Calculated properties

formula; symmetry; system; theory; separation of the tantalum–nitrogen neighbours most extended by the load at 12.5% applied tensile strain [Å]; separation of the tantalum–nitrogen neighbours most extended by the load at 15% applied tensile strain [Å]
TaN; P-6m2; WC-type structure, under a constant hydrostatic pressure of 8 GPa, in tension along [0001], other stresses relaxed, stress and strain counted from the hydrostatic state; r²SCAN; 2.310; 2.333